MnPdAuIn (F-43m, #216)
functional: r2SCAN meta-GGA
interband part of Im ε(ω) at a photon energy of 0.5 eV: 52
interband part of Im ε(ω) at a photon energy of 0.75 eV: 19
interband part of Im ε(ω) at a photon energy of 1 eV: 8.7
interband part of Im ε(ω) at a photon energy of 1.25 eV: 16
interband part of Im ε(ω) at a photon energy of 1.5 eV: 9.9
interband part of Im ε(ω) at a photon energy of 2 eV: 3.4

Tb6Ni2Ga (Immm, #71)
functional: r2SCAN meta-GGA
interband part of Im ε(ω) at a photon energy of 0.5 eV: 63
interband part of Im ε(ω) at a photon energy of 0.75 eV: 51
interband part of Im ε(ω) at a photon energy of 1 eV: 39
interband part of Im ε(ω) at a photon energy of 1.25 eV: 33
interband part of Im ε(ω) at a photon energy of 1.5 eV: 26
interband part of Im ε(ω) at a photon energy of 2 eV: 19

Rh3Si2 (P-3m1, #164)
functional: r2SCAN meta-GGA
interband part of Im ε(ω) at a photon energy of 3 eV: 11
interband part of Im ε(ω) at a photon energy of 5 eV: 9.1

ZrAg4Zn5 (P4/mmm, #123)
functional: r2SCAN meta-GGA
interband part of Im ε(ω) at a photon energy of 0.5 eV: 94
interband part of Im ε(ω) at a photon energy of 0.75 eV: 68
interband part of Im ε(ω) at a photon energy of 1 eV: 47
interband part of Im ε(ω) at a photon energy of 1.25 eV: 23
interband part of Im ε(ω) at a photon energy of 1.5 eV: 12
interband part of Im ε(ω) at a photon energy of 2 eV: 7.1